At the r²SCAN level, Tb2ReC2 [Pnma, no. 62] shows an imaginary part of the dielectric constant due to interband transitions at 3 eV of 11 and an imaginary part of the dielectric constant due to interband transitions at 5 eV of 7.2.
At the r²SCAN level, Cu2In [Fd-3m, no. 227] shows an imaginary part of the dielectric constant due to interband transitions at 0.5 eV of 50, an imaginary part of the dielectric constant due to interband transitions at 0.75 eV of 22, an imaginary part of the dielectric constant due to interband transitions at 1 eV of 32, an imaginary part of the dielectric constant due to interband transitions at 1.25 eV of 63, an imaginary part of the dielectric constant due to interband transitions at 1.5 eV of 58 and an imaginary part of the dielectric constant due to interband transitions at 2 eV of 20.
At the r²SCAN level, PrOs2 [Fd-3m] shows an optical reflectivity R at 450 nm of 71 %, an optical reflectivity R at 550 nm of 65 %, an optical reflectivity R at 633 nm of 74 % and an optical reflectivity R at 650 nm of 75 %.
At the r²SCAN level, Sc3Pd2Al7 [R-3m] shows a ⟨q_Bader⟩(Sc) of 1.47 e, a ⟨q_Bader⟩(Pd) of -2.70 e and a ⟨q_Bader⟩(Al) of 0.14 e.
According to r²SCAN, BaNi2Al3 [Cmcm, no. 63] has an electronic density of states at the Fermi level N(EF) of 0.45 per eV per atom.
At the r²SCAN level, Ac2Sn2O7 [Fd-3m, no. 227] shows a modulus of elasticity in shear of 76.7 GPa, an E-modulus of 199 GPa, a Poisson's ratio of 0.30, a mass per unit volume of 8.18 g/cm³, a bulk modulus of 163 GPa and an AU of 0.09.
At the r²SCAN+rVV10 level, Li3ScBr6 [C2, no. 5] shows a ⟨q_Bader⟩(Li) of 0.91 e, a ⟨q_Bader⟩(Sc) of 1.93 e and a ⟨q_Bader⟩(Br) of -0.78 e.
At the r²SCAN level, Ti2Rh2Sn [P4/mbm, no. 127] shows an atomic volume of 16.3 Å^3/atom.